Density: calculated and measured

NiAs-type TiS: calculated: DFT (PBEsol) 4.648 g/cm³; DFT (PBE) 4.466 g/cm³; r2SCAN meta-GGA 4.476 g/cm³ | measured: 4.46 g/cm³; 4.57 g/cm³ (x-ray)
NaCe3GeS7 (P63): calculated: r2SCAN meta-GGA 4.51 g/cm³ | measured: 4.679 g/cm³ (hexagonal, single crystal, calculated from X-ray cell)
Cu3In2(PO4)4 (P21/c): calculated: r2SCAN+U 4.49 g/cm³; r2SCAN meta-GGA 4.49 g/cm³ | measured: 4.519 g/cm³ (monoclinic, calculated from X-ray cell)
cobalt bloom (Co3(AsO4)2·8H2O): calculated: r2SCAN+U+rVV10 3.27 g/cm³ | measured: 3.178 g/cm³ (monoclinic, 288 K)
blödite (Na2Mg(SO4)2·4H2O): calculated: r2SCAN+rVV10 2.32 g/cm³; r2SCAN meta-GGA 2.27 g/cm³ | measured: 2.23 g/cm³ (blödite)
cubic Laves phase UMn2: calculated: r2SCAN meta-GGA 11.81 g/cm³ | measured: 12.57 g/cm³ (C15)
8-MnP4: calculated: r2SCAN meta-GGA 4.11 g/cm³ | measured: 4.082 g/cm³ (monoclinic 8-layer (8L), 298 K, X-ray density); 4.09 g/cm³ (monoclinic, eight-layer stacking variant, directly measured density)
TlF3 (Pnma): calculated: r2SCAN+rVV10 8.89 g/cm³; r2SCAN meta-GGA 8.66 g/cm³; HSE06 hybrid DFT 8.428 g/cm³ | measured: 8.65 g/cm³ (298 K)